Calculated properties

## clean (110)-oriented InSb surface, reaction AsH3(g) → AsH2* + H* (dissociative adsorption; AsH2 goes to the In atom and H to the Sb atom) at two bonded surface atoms (bare In and bare Sb), surface supercell of 1.80 nm²
r2SCAN+rVV10 results
As-In bond length of the newly formed bond in the product: 2.63 Å
H-Sb bond length of the newly formed bond in the product: 1.75 Å

## (2×2) reconstruction of clean InP(111)A, reaction AsH3(g) → AsH2* + H* (dissociative adsorption; AsH2 goes to the In atom and H to the P atom) at two bonded surface atoms (bare In and bare P), surface supercell of 1.80 nm²
r2SCAN+rVV10 results
As-In bond length of the newly formed bond in the product: 2.63 Å
H-P bond length of the newly formed bond in the product: 1.42 Å